First-principles data

DFT (r2SCAN) run on Mn4Pd5Sn4 (space group P-43m) finished: volume = 18.7 Å^3/atom
DFT (PBE) run on W8AlGe (space group P4mm) finished: volume = 15.8 Å^3/atom
the Bethe-Salpeter equation (on r2SCAN's bands) run on Hf2TiO6 (space group P2_1/c) finished: Bethe-Salpeter binding energy E_b of the first singlet exciton = 0.864 eV, E(first bright exciton) − E(S_1) = 252 meV, energy difference ΔE between the first non-dark singlet state and the lowest singlet state = 40 meV, total oscillator strength per unit volume of the lowest-energy bright exciton = 0.35 per nm³, polarization-maximized oscillator strength of the lowest bright excitonic transition = 1.1 per nm³, exciton singlet–triplet splitting = 52.7 meV
r2SCAN+rVV10 run on Mn14Ni8Si7 (space group Fm-3m) finished: volume = 12.5 Å^3/atom